Simulation summary

1. Y4Zr3O12 (P-1), (031) surface, ending in ZrO2 over Y4ZrO8: r²SCAN surface energy 1.44 J/m2
2. FeTaTe3 (P21/m), (100) slab, top layer Te, then Te and Te: r2SCAN+rVV10 surface energy 0.17 J/m2
3. IrP2 (P21/c), (010) surface, ending in P over Ir: r²SCAN surface energy 1.88 J/m2
4. LiN3 (C2/m), (31-1) slab, top layer N, then LiN: r²SCAN surface energy 0.25 J/m2
5. Rh3PdIn4 (R-3m), (10-11) surface, ending in half a plane of Pd over In: r²SCAN surface energy 1.34 J/m2
6. wolframite-type GaTaO4, (011) slab, top layer O, then Ga: r²SCAN surface energy 1.18 J/m2
7. Fe5B3 (I4/mcm), (101) slab, top layer half a plane of B, then Fe, B and Fe: r²SCAN surface energy 2.80 J/m2
8. NpAsS (P21/m), (010) slab, top layer NpAsS, then NpAsS: r²SCAN surface energy 1.05 J/m2
9. BaSr2O3 (Immm), (010) surface, ending in BaSr2O3 over BaSr2O3: r²SCAN surface energy 0.51 J/m2
10. alpha-YSF, (001) slab, top layer S, then Y: r²SCAN surface energy 0.52 J/m2
11. AgPdF6 (P-1), (111) slab, top layer 0.5 F (out of AgPdF2), then half a plane of F, half a plane of AgPdF2, half a plane of F, 2 F, AgPdF1.5 (out of AgPdF2) and 2 F: r²SCAN surface energy 0.45 J/m2
12. La3Sn (Pm-3m), (110) slab, top layer half a plane of LaSn, then 2 La: r²SCAN surface energy 0.90 J/m2
13. β-Sn (I41/amd), (110) slab, top layer half a plane of Sn, then Sn: r²SCAN surface energy 0.58 J/m2; vs experiment: Sn (I41/amd): mean surface energy = 0.685 J/m² (in Sn vapour, wire stretching)
14. Sc5O2 (C2/c), (510) slab, top layer O, then 5 Sc: r²SCAN surface energy 1.17 J/m2
15. α-Ta2C (P-3m1), (01-11) surface, ending in Ta over C: r²SCAN surface energy 2.68 J/m2
16. Ba3Ag (Cmcm), (001) slab, top layer Ba, then BaAg: r²SCAN surface energy 0.32 J/m2